Computed values

At the r²SCAN molecular dynamics level, the recoil ejection of Br from the surface of Br-modified Si(100) (8.5 Br atoms/nm² added to the clean p(2×2) buckled-dimer surface) (momentum imparted along the outward normal to the topmost atom, Br, held to the surface by 1 Br-Si bond, 1.18 nm² surface cell at 0 K) (remark: not checked against measurements) shows an estimated asymptotic outward kinetic energy of Br3Si for an initial recoil energy of 3.668 eV of 0.34 eV, an estimated asymptotic outward kinetic energy of Br3Si for an initial recoil energy of 4.035 eV of 0.54 eV, an estimated asymptotic outward kinetic energy of Br3Si for an initial recoil energy of 4.884 eV of 0.67 eV and an estimated asymptotic outward kinetic energy of Br3Si for an initial recoil energy of 5.283 eV of 0.78 eV.